First-principles data

formula	space group	system	theory	remark	result	experiment
C<sub>5</sub>NbZr<sub>5</sub>	C2/m	(100)-oriented surface, slab thickness = 4.9 Å	GGA-PBEsol	-	work function 3.5 eV	-
P<sub>2</sub>Pt<sub>2</sub>SrY	P-3m1	(11-20)-oriented surface, slab thickness = 6.1 Å	HISS	-	theoretical band gap 0.0 eV	-
Ti3Al	P63/mmc	(10-11) surface, 16.8 Å film	HISS	-	theoretical band gap 0.0 eV	bulk Ti3Al (P63/mmc): band gap = 0 eV (metallic, no gap)
CuMoO4	Cmcm	(110) surface, 9.6 Å film	rev-vdW-DF2	-	work function 5.2 eV	-
Ag<sub>3</sub>In<sub>3</sub>Mg	-	(0001) film, thickness: approx. 11 Å, indexing: ordered cell, substitution: Sn for outermost In	GGA-PBEsol	-	mean distance to the nearest neighbour 2.861 Å; height between the outermost atoms 9.610 Å; distance from a replaced site to the nearest atom of the rest of the film 2.851 Å	-
H<sub>6</sub>Rb<sub>3</sub>Rh	Fm-3m	(110)-oriented surface, slab thickness = 6.1 Å	HSE	-	theoretical band gap 3.0 eV	-
FPrS	P4/nmm	(100)-oriented surface, slab thickness = 5.8 Å	PET-OMat-S+D3(BJ) (machine-learned potential)	-	surface energy 1.1 J/m²	-
BaSrCa2Te8	P422	-	PET-MAD-S 1.6 (machine-learned potential)	-	shear modulus (Hill average) 20.28 GPa; Young's modulus (Hill average) 50.96 GPa; highest zone-centre vibration of the computed cell 185.2 cm⁻¹; energy of mixing from BaCaTe4 and SrCaTe4 in the P4/nbm structure 3.046 meV/atom; Poisson's ratio (Hill average) 0.256; longitudinal speed of sound in a polycrystal 3.399 km/s	-
AlCu<sub>2</sub>	-	(001) film, ≈11-Å-thick layer	HISS	-	theoretical band gap 0.0 eV	-
KPtRbTe<sub>2</sub>	Imm2	(100)-oriented surface, slab thickness = 8.0 Å	HSE	-	theoretical band gap 0.0 eV	-
CaIrP	P2<sub>1</sub>3	(001)-oriented surface, slab thickness = 6.1 Å	HSE	doubtful: it includes the strain energy of another functional's geometry	surface energy 1.4 J/m²	-
AsHfPd	P-62m	(10-10)-oriented surface, slab thickness = 5.7 Å	r²SCAN	-	density of states within about 0.2 eV of the Fermi level 0.744 states/eV per atom	-
FeSi-type ruthenium monosilicide	P2<sub>1</sub>3	-	GGA-PBEsol	doubtful: the gap is so narrow that the bands may be inverted	hole mass (harmonic mean over directions) 1.379 m_e	-
NiO<sub>6</sub>Sr<sub>4</sub>	R-3c	V<sub>Sr</sub><sup>×</sup> (6-fold site), relative to the pure elements, supercell of 44 atoms	r²SCAN	-	defect formation energy 7.7 eV	-
IrO<sub>8</sub>RhSr<sub>2</sub>	C2	-	MACE-MPA-0 (machine-learned potential)	-	transverse speed of sound in a polycrystal 1.929 km/s; elastic Debye temperature 259.3 K	-
Mg2ZnV2O8	C2/m	-	HSE	-	shear modulus (Hill average) 63.00 GPa; Young's modulus (Hill average) 161.7 GPa; energy of mixing from Mg3V2O8 and Zn3V2O8 in the R-3m structure -1.836 meV/atom; Poisson's ratio (Hill average) 0.283; longitudinal speed of sound in a polycrystal 7.231 km/s; transverse speed of sound in a polycrystal 3.976 km/s	-